Calculated properties

Neutral V_Pt (site 3 of 4) in tetragonal Ca2ScPt7P3 (space group I-4m2) (pure-element reservoirs, 26-atom supercell) was studied in r2SCAN meta-GGA, where its formation enthalpy equals 1.74 eV.
Neutral V_Rb (8-fold site) in tetragonal Rb3PtO4 (space group I4/mmm) (pure-element reservoirs, 32-atom supercell) was studied in MACE-MPA-0 (machine-learned potential), where its formation enthalpy equals 2.74 eV.
Neutral V_Au (site 1 of 4) in trigonal Au4Ga3Sn3 (space group P3m1) (pure-element reservoirs, 40-atom supercell) was studied in rVV10 (remark: doubtful: it includes the strain energy of another functional's geometry), where its formation enthalpy equals -0.22 eV.
Neutral V_Cu in rhombohedral Co2CuAl2 (space group R-3m) (pure-element reservoirs, 35-atom supercell) was studied in SevenNet-0 (machine-learned potential), where its formation enthalpy equals 0.83 eV.
Neutral Mn_Co in tetragonal CrMn2Co (space group P4/mmm) (pure-element reservoirs, 32-atom supercell) was studied in MACE-MPA-0 (machine-learned potential), where its formation enthalpy equals 0.48 eV.
Within rev-vdW-DF2, neutral V_Sn (site 4 of 4) in tetragonal ordered Sn0.5Ge0.0625Si0.4375 (space group P-4) (pure-element reservoirs, 32-atom supercell) (remark: doubtful: it includes the strain energy of another functional's geometry) is found to have a formation enthalpy of 0.91 eV.
Neutral V_S (4-fold site) in cubic Bi5S8 (space group F-43m) (26-atom supercell, Bi-rich conditions) was studied in DFT (PBEsol), where its formation enthalpy equals -0.75 eV.
Within r2SCAN meta-GGA, neutral Au_i in tetragonal Zr4Au3In (space group P4/mmm) (pure-element reservoirs, 32-atom supercell) is found to have a formation enthalpy of 1.69 eV.